Calculated properties

[DD-r²SCAN] m-ZrO2, Mg_Zr-Nb_Zr associate, most stable geometry for each charge state (remark: the pair may not be bound; the supercell may bias an open shell's anisotropy; not checked against measurements): lowest eigenvalue of the elastic dipole tensor in charge state -3, with the Fermi level at the VBM (positive for lattice expansion) = -1.7 eV, P2 (principal elastic dipole components ordered P1 ≤ P2 ≤ P3, positive = expansive), q = -3, EF = E_VBM = 1.3 eV, largest principal value of the elastic dipole tensor in charge state -3 with the Fermi level at the VBM (positive for lattice expansion) = 13.3 eV